We ran DFT-r2SCAN on Fe2 Ge3 Mn4 Pb3 (Pmma, No. 51) (2 + 2 superlattice) (remark: doubtful: it includes the strain energy of another functional's geometry) and found that its ΔEf is 0.18 eV per atom.
We ran DFT-HSE06 on In1 Sc3 Se6 (R3, No. 146) and found that its ΔEf is -1.57 eV per atom.
When La2Pt2CuAuZn4 (P21/m) (2 + 2 superlattice) is calculated with DFT-r2SCAN, the ΔEf is -0.68 eV per atom.
When Ag1 Ni2 Pb1 (I4/mmm, No. 139) is calculated with DFT-r2SCAN, the ΔEf is 0.22 eV per atom.
We ran RPA@r2SCAN on TaMoVCrC2 (Pm) (1 + 1 superlattice) and found that its ΔEf is -0.34 eV per atom.
We ran DFT-r2SCAN on MgCo2Zn3Sn2 (P3m1) and found that its ΔEf is 0.03 eV per atom.
We ran OFR2 on As2 Bi1 Hg2 Sb1 (Pc, No. 7) (2 + 2 superlattice) (remark: doubtful: it includes the strain energy of another functional's geometry) and found that its ΔEf is 0.07 eV per atom.
When DyCo2BC (I4mm) is calculated with DFT-PBEsol, the ΔEf is -0.45 eV per atom.
We ran DFT (LDA) on TaTiNb4Mo6 (Cmmm) (1 + 1 superlattice) (remark: doubtful: it includes the strain energy of another functional's geometry) and found that its ΔEf is -0.12 eV per atom.
When C1 Cu1 In1 Tb1 Y1 (Pmmm, No. 47) (1 + 1 superlattice) is calculated with SevenNet-0 (machine-learned potential), the ΔEf is -0.28 eV per atom.
When Ag1 Pd2 Sn1 (Fm-3m, No. 225) is calculated with SCAN, the ΔEf is -0.38 eV per atom.
When CsRhS2 (R-3m) is calculated with SOGGA (remark: doubtful: it includes the strain energy of another functional's geometry), the ΔEf is -0.75 eV per atom.
When VRh (P4/mmm) is calculated with DFT-HSE06 (remark: doubtful: it includes the strain energy of another functional's geometry), the ΔEf is -0.47 eV per atom.
When ordered Ba₀.₅Ca₀.₅Mg₀.₇₅Cd₀.₂₅ (Fmmm, No. 69) (1 + 1 superlattice) is calculated with PBEsol+D3(BJ) (remark: doubtful: it includes the strain energy of another functional's geometry), the ΔEf is -0.06 eV per atom.
We ran DFT-r2SCAN on Bi1 Sb1 Sc3 Te1 (P2/c, No. 13) (2 + 2 superlattice) and found that its ΔEf is -1.12 eV per atom.
When TaWRh4Ni2 (Cm) (2 + 2 superlattice) is calculated with DFT-r2SCAN, the ΔEf is -0.36 eV per atom.
We ran RPA@PBEsol on Co3 Ga1 (I4/mmm, No. 139) (remark: doubtful: it includes the strain energy of another functional's geometry) and found that its ΔEf is -0.09 eV per atom.
We ran SCAN+rVV10 on NbRuO4 (Cmmm) (1 + 1 superlattice) (remark: doubtful: it includes the strain energy of another functional's geometry) and found that its ΔEf is -2.14 eV per atom.
We ran MACE-MPA-0 (machine-learned potential) on K6OSeS (P-3m1) (2 + 2 superlattice) and found that its ΔEf is -1.05 eV per atom.
When F2 Rb1 Tl1 (Amm2, No. 38) (1 + 1 superlattice) is calculated with OFR2 (remark: doubtful: it includes the strain energy of another functional's geometry), the ΔEf is -2.14 eV per atom.
We ran MACE-MPA-0 (machine-learned potential) on inverse Heusler Mn2CoSi (F-43m) and found that its ΔEf is -0.40 eV per atom.
When Mo1 Ni1 (Pmma, No. 51) is calculated with DFT-r2SCAN, the ΔEf is 0.01 eV per atom.
We ran LAK on Al2 Co1 Fe2 Ga2 (Fmmm, No. 69) (1 + 1 superlattice) (remark: doubtful: it includes the strain energy of another functional's geometry) and found that its ΔEf is 0.12 eV per atom.
We ran PET-OMat-S+D3(BJ) (machine-learned potential) on S1 Se1 Si1 (C2/m, No. 12) and found that its ΔEf is -0.56 eV per atom.